| Formula | Space group | System | Theory | Remark | Result |
|---|---|---|---|---|---|
| B-for-Si substitutional defect at the coincidence heterointerface between C54 TiSi2(001) and N-terminated TiN(111) | - | substituting on the most compressed Si site, one solute atom per 1.38 nm², matched at 7:19 surface cells, rotated by 4.2°, TiN strained by -3.1% and -3.6%, with a the shortest axis and c the longest | r²SCAN | not checked against measurements; an idealized interface, with no sites tried inside the TiN | E_seg relative to a substitutional site in bulk TiSi2 (negative if bound) -1.49 eV |
| otherwise H-covered Ge(001) with a (2×1) reconstruction | - | reaction Br* + H* → HBr(g) (recombinative desorption) at neighbouring atoms of two dimers in one row (Ge-Br and Sn-H), slab model with a 2.56 nm² lateral cell | HSE06-D3(BJ)//r²SCAN+rVV10 with a ωB97M-V cluster correction | r2SCAN+rVV10 missed its lab check on barriers; the saddle may be that of another motion | activation energy 1.84 eV; ΔE‡_rev (adsorbed products) 0.01 eV; overall barrier height, largest energy difference between any state and a later, higher one, counting desorption 2.26 eV |
| a-In-Si-O (In:Si = 14:1) containing an H_i defect | - | 152-atom model no. 6, E_F = E_CBM, chemical potential from ½H2 | HSE | a learned potential made the glass; the activation energy is too high, to judge by measurements on In-Ga-Zn oxides | formation plus migration energy for long-range diffusion, from the lowest-energy site, charge state +1 -0.25 eV |
| gas-phase dissociative ionization e⁻ + La(NMe2)3 → La(NMe2)2 + NMe2⁺ (rearranged) + 2 e⁻ | - | - | B2GP-PLYP-D3(BJ)//ωB97X-D3(BJ) | not checked against measurements | reaction threshold energy from thermochemistry at 0 K 9.15 eV |
| AlSb | F-43m, no. 216 | Sb-on-Al substitution in the Sb core of the 30° partial dislocation (Shockley type), Burgers vector 1/6⟨112⟩, line along ⟨110⟩, glide plane (111), core structure: glide set, with its core atoms paired along the line, one defect per 17.5 Å of line | r²SCAN | this method missed its lab check in Si | binding energy to the dislocation in charge state 0 (positive = attractive) 0.81 eV |
| BN | F-43m | Ti on B's site, charge 0, spin 1/2, about D2d symmetry, nucleus: B with 4 N at 1.53 to 1.58 Å, 2.61 Å from the atom with the most spin, mean of 4 alike | PBEsol on HSE06 geometries | - | ¹¹B Fermi contact term A_iso -0.61 MHz; ¹¹B anisotropic hyperfine constant b (A∥ = a + 2b) 1.20 MHz; C_Q(¹¹B) 0.28 MHz; ∫(ρ↑ − ρ↓) dV over the atom's Voronoi cell 0.003 electrons |
| amorphous In-Ga-O with In:Ga = 2:1 | - | O atom (of a hydroxyl; neighbours In at 2.03 Å (which has 4 O), In at 2.17 Å (6 O); H at 0.969 Å; 0.97 Å from the defect) at interstitial H (charge +1; as a hydroxyl; nearest metals In at 2.4 Å, In at 2.4 Å, In at 3.0 Å, Ga at 3.1 Å and Ga at 3.1 Å), 1 eV broadening applied, energy calibrant: measured ZnO peak | r²SCAN with half a core hole | not checked against measurements; a learned potential made the glass | absolute height of the 1st of 3 peaks in the oxygen K-edge absorption spectrum 1.07 Mb; σ_abs at O K-edge peak 2 of 3 1.10 Mb; O K-edge XANES peak cross-section (peak 3 of 3) 0.64 Mb |
| clean Ru(0001) | - | band of the C-C stretch of CH3 bonded to C (mixed with the rock of CH3 bonded to C; symmetric N-C stretch of CH bonded to two C and N; the 2nd highest in wavenumber of 4 such; one mode per cell) at the reacting site after the step SiH3(NiPr2) → SiH3* + NiPr2*, computational cell 1.0 nm² in area | r²SCAN+rVV10 | the product may have lower forms | mean bond distance of the stretching bonds 1.528 Å; bond-projected interatomic force constant in Cartesian coordinates 16.3 eV/Å²; assigned motion's contribution to the vibrational band 37 % |
| amorphous 4:1:1 indium-gallium-zinc oxide | - | O atom (bonded to 2 Ga and 1 Zn; to 2 Ga and 2 Zn without the defect; 3.73 Å from the defect) at interstitial H (charge -1; as H on metal; nearest metals In at 1.8 Å, In at 2.1 Å, Zn at 3.0 Å, In at 3.1 Å and In at 3.4 Å) | r²SCAN | not checked against measurements; a learned potential made the glass; usually not the lowest form at this charge; without the cell's charged background, about 0.2 eV higher per unit of positive charge; with the core hole its sign may differ | ΔE_B(O 1s, initial state) with respect to the pristine-film O average -0.09 eV; O 1s binding energy shift in the initial-state approximation, relative to the same atom without the defect 0.04 eV |
| a regular Si-O bond near the interface of SiO2 on the polar faces of 4H-SiC (model 3) | - | 0.2 Å into the amorphous SiO2 from interface 1, the Si face, (0001), of 4H-SiC against SiO2, total charge 0, reaction: Si-O + H2O → Si-OH + H-O | r²SCAN+rVV10 + transition-state theory with a kT/h prefactor | one path at one site in one model; a route with other bond changes is lower; HSE06 and r2SCAN have different tops; r2SCAN's zero-point terms may not suit the hybrids; not checked against measurements | log10 of the ZPE-corrected forward rate constant in s⁻¹ at 125 °C -9.3; log10 of the ZPE-corrected forward rate constant in s⁻¹ at 400 °C 0.0; log10(k_rev/s⁻¹) with zero-point energy correction at 125 °C -11.6; log10(k_rev/s⁻¹) with zero-point energy correction at 400 °C -1.3 |
| oxidation of the In–P bond in the InP cluster model In(OH)2(H2O)-PH2 by H2O2 in aqueous solution | - | 4 extra explicit H2O, [etchant] = 1 M, multistep oxidation pathway | ωB97M-V/C-PCM//B3LYP-D4 | this method missed its lab check; B3LYP-D4 and ωB97M-V disagree, so the saddle may be misplaced; probably too high, as this functional overestimates saddles with a long O-O bond; the metal has fewer neighbors than in many solids, so may react far more easily than its film; the metal may hold too few waters; ωB97M-V's barriers on metals are below measured ones | Gibbs energy of activation at 25 °C taken as the largest increase from the reactants or any preceding minimum 121.8 kJ mol⁻¹; log10 of the Eyring rate constant per bond (s⁻¹) at 25 °C and 1 M etchant -8.5 |
| amorphous In-Ga-Zn oxide (In:Ga:Zn = 2:1:3) | - | O atom (bonded to 2 In and 2 Ga at 1.85 to 2.50 Å), defect-free, quenched sample 6 | LAK on r²SCAN geometries | such values missed their lab check; a learned potential made the glass; the sign means little, as η is near 1 | ¹⁷O C_Q -3.29 MHz |
| reaction Ir(CH2CHCHCH2)(Cp)* + O* → Ir(cyclo[CCHCHCHCH])(CH2CHCHCH2)* + OH* on Ir(111) precovered with 7.4 O per nm² | - | slab area 1.61 × 10⁻¹⁴ cm² per cell | rev-vdW-DF2 | - | d_TS(C-H), breaking bond 1.31 Å; transition-state H–O distance for the bond being formed 1.41 Å; magnitude of the imaginary vibrational wavenumber at the saddle point, slab kept rigid 904 1/cm; q_Bader(ads) at the TS -0.25 e; ZPVE correction to the forward barrier height -0.12 eV |
| IrSi | Pnma, no. 62 | suspended 1.33 nm diameter [010]-oriented nanowire, modeled as a periodic Ir16Si16 cell of 32 atoms | r²SCAN | this method missed its lab check on elements' work functions | work function 4.67 eV |
| otherwise bare Si(001)-(2×1) | - | reaction GeCl3* → GeCl2* + Cl* (decomposition of an adsorbed fragment; the group's Cl moves to a surface Si atom that is two bonds from its site, and its Ge atom bonds to a surface Si atom that is two bonds from its site) at the two atoms of one dimer (Si-GeCl3 and Si-Cl), slab model with a 2.36 nm² lateral cell | RPBE//r²SCAN+rVV10 | r2SCAN+rVV10 missed its lab check on barriers; may be too high, as neighbouring dimers tilt alike at a saddle; the path was followed in a higher electronic state; the surface rearranged as it relaxed | energy barrier from a local minimum to a saddle point, largest along the path 0.23 eV; activation energy of the reverse reaction 1.05 eV |
| hydroxyl-terminated hexagonal La2O3(0001) with a surface OH density of 10.0 nm⁻² | - | band of the bend of OH bonded to two La (mixed with the bend of OH bonded to three La; the 3rd highest in wavenumber of 3 such; one mode per cell) at the reacting site before the step O-H* + MoO2Cl2 → O-MoO2Cl* + HCl, computational cell 1.2 nm² in area | GGA-PBEsol | such values missed their lab check in r2SCAN+rVV10; one of several forms of this termination | harm. freq. 480 1/cm |
| alpha-Al2O3 | R-3c | Ge on Al's site next to Ge on Al's site, charge +1, spin 1/2, about C3 symmetry, nucleus: O with 3 Al at 1.85 to 2.00 Å and 1 Ge at 1.89 Å, 1.89 Å from the atom with the most spin, mean of 3 alike | r²SCAN on HSE06 geometries | this charge is never the stable one; the sign means little, as η is near 1 | eQV_zz/h at the ¹⁷O nucleus 2.71 MHz |
| GaAs | - | Zn-vacancy pair (Zn_Ga–V_As), spin-polarized, total moment 1 μB at charge state +1 and 0 μB at charge state 0, not the lowest-energy structure but a metastable one at charge state 0 | r²SCAN | one charge is never the lowest (negative U); one charge would lose its carrier to a band; this method missed its lab check | charge-state transition level (+/0) referenced to the VBM -0.10 eV; donor ionization energy (+/0) 1.06 eV |
| free-standing (011) slab of nonpolar orthorhombic (Pbcn) Hf0.5Zr0.5O2 with 8 cation layers | - | hkl relative to a 4.9 Å × 5.7 Å × 5.2 Å cell, alternating Hf and Zr cation planes, each surface covered with 2 H2O per 38 Å² cell | PBEsol on r²SCAN+rVV10 geometries | not checked against measurements; it may have no barrier to the lower form; sensitive to the arrangement of H; only metastable | size of the vacuum-level shift from one face to the other 0.12 eV |
| LaAlO3 in the amorphous state | - | reaction La-O + H2 → La-H + H-O of one molecule with one La-O bond, one site selected for a low-lying product, d(La–O) = 2.22 Å, ∠La–O–La = 118° and 127° involving this bond, attacked La with 6 O neighbors, leaving O with 3 La | r²SCAN+rVV10 | a learned potential made the glass; the attacked bond doesn't fully break | zero-point energy correction to the transition-state energy relative to the free gas and the empty glass 0.10 eV; reaction-energy zero-point correction ΔZPE (free gas and pristine glass as reference) 0.19 eV |
| Si2Cl6* → SiCl2SiCl3* + Cl* over Si-terminated CoSi2(111) in the presence of 1.3 iPr-amd per nm² | - | 1.49 nm² cell, iPr-amd: N,N'-diisopropylacetamidinate | optB88-vdW//rev-vdW-DF2 | the same calculation in rev-vdW-DF2 missed its lab check on clean surfaces' barriers; the clean surface's cell may differ in width | difference in gas-referenced transition-state energy between the covered and clean surfaces (covered − clean) -0.43 eV |
| reaction Ru(dmbd)(CO)3* → Ru(CO)3* + dmbd* on Al-terminated RuAl(100) precovered with 1.2 dmbd per nm² | - | 1.61 nm² cell, dmbd: 2,3-dimethylbutadiene | RPBE//rev-vdW-DF2 | the reactant is unbound in this method, so this means little | activation energy from the adsorbed reactant 0.62 eV |
| pre-reaction complex of the gas-phase protolysis Ta(CH3)3Cl2 + CH3SH → Ta(CH3S)(CH3)3Cl + HCl | - | S = 0 | r²SCAN-D4//ωB97X-D3(BJ) | not checked against measurements | H(298 K) − ΣH(free reactants, 298 K) -20.3 kJ mol⁻¹ |
| the reaction SiH* → H* + Si* on Si-terminated Mo3Si(110) precovered with 8.9 C per nm² | - | 1.35 nm² cell | rev-vdW-DF2 | this method missed its lab check on clean surfaces' barriers; the barrier may be far too high, as the path may not begin at the reactant's lowest pose; the surface itself rearranges; the layer rearranges into a higher form than its reference, and a lower one may exist; may include a further rebuilding of the surface | difference in gas-referenced transition-state energy between the covered and clean surfaces (covered − clean) 1.22 eV |
| hexagonal 2H-WS2 (P63/mmc) with S sites 1% occupied by Se (3.7×10²⁰ dopants/cm³) | - | layered crystal in bulk form, neutral dopant superlattice, r2SCAN+rVV10 cell parameters of the undoped host, SOC excluded | r²SCAN on r²SCAN+rVV10 geometries | not checked against measurements | doping-induced valence band edge shift (aligned at the host cores) -0.001 eV; spectral weight retained by the valence band edge 100 %; atom-projected weight of Se at the valence band edge E_V 0.2 %; CBM shift upon doping, with host-core alignment -0.005 eV; spectral weight retained by the conduction band edge 100 %; Se contribution to the conduction band minimum 0.4 % |
| amorphous InGaZnO4 | - | O atom (bonded to 2 In and 2 Ga; 3.07 Å from the defect) at interstitial H (charge +1; as a hydroxyl; nearest metals Ga at 2.5 Å, Ga at 2.5 Å, In at 2.8 Å, In at 2.8 Å and Ga at 3.2 Å) | LAK on r²SCAN geometries | such values missed their lab check; a learned potential made the glass; includes a lasting rearrangement of the glass | ¹⁷O C_Q -1.29 MHz |
| transition state for the gas-phase protolysis reaction SiBr3Cl + HCl → SiBr2Cl2 + HBr | - | S = 0 pathway | ωB97X-D3(BJ) | - | Si···Br separation in the bond undergoing cleavage 2.51 Å; MBO(Si–Br) for the breaking bond 0.74; H···Cl separation in the bond undergoing cleavage 1.41 Å; MBO(H–Cl) for the breaking bond 0.66; r_Si–Cl (forming bond) 2.33 Å; MBO of the forming Si–Cl bond 0.69 |
| interstitial Ir in amorphous La2Hf2O7 | - | charge: 0, configurational average over supercells | r²SCAN | not checked against measurements; a learned potential made the glass | migration barrier over 10 Å from the lowest-energy site 2.15 eV |
| La-doped polar orthorhombic HfO2 (Pca2₁) with La on 12.5% of cation sites and charge-compensating vacancies on 3.12% of O sites | - | (111)-oriented film at 0% epitaxial strain, biaxial, one Hf28La4O62 special quasirandom structure, uniform switching through the Pbcm phase, oxygen ions passing through the cation planes | r²SCAN+rVV10 | includes an atom's hop to another site | volume per cation at the transition state 34.27 Å^3; calculated electronic band gap (at the transition state) 3.56 eV |
| TiN(111) with a full NH adlayer extending the nitrogen sublattice | - | surface Ti atom (bonded to 3 N, and to 2 Cl of the adsorbate; 1.0 Å above the adsorbate-free surface's top heavy atom) beside reacted Cl2 (split into 2 × Cl (on Ti)), surface concentration Γ = 1.08 nm⁻² | PBEsol ΔSCF on r²SCAN+rVV10 geometries | its lab check passed, but had no case like this; an idealized termination; other products may be lower | Ti 2p3/2 core-level shift with respect to the substrate line 0.91 eV |
| amorphous Ga-Zn-O with Ga:Zn = 1:2 | - | O atom (bonded to 1 Ga and 3 Zn; 2.87 Å from the defect) at an O vacancy holding one H (charge +1; as H on metal; the missing O was bonded to 1 Ga and 2 Zn; nearest metals Ga at 1.7 Å, Zn at 2.0 Å, Zn at 2.1 Å, Ga at 3.0 Å and Zn at 3.4 Å) | r²SCAN | not checked against measurements; a learned potential made the glass; without the cell's charged background, about 0.2 eV higher per unit of positive charge; with the core hole its sign may differ | ΔE_B(O 1s, initial state) with respect to the pristine-film O average -0.03 eV; O 1s binding energy shift in the initial-state approximation, relative to the same atom without the defect 0.19 eV |
| 3C-SiC | F-43m, no. 216 | B-H pair (B_C–H_i), 3C polytype, charge state +1, S = 1/2, approximately C_2v symmetry | PBEsol on HSE06 geometries | probably depends on the cell's size | combined contribution of all boron atoms to the net spin magnetisation 0.14 electrons; combined contribution of all carbon atoms to the net spin magnetisation 0.70 electrons; combined contribution of all hydrogen atoms to the net spin magnetisation 0.01 electrons; combined contribution of all silicon atoms to the net spin magnetisation 0.15 electrons |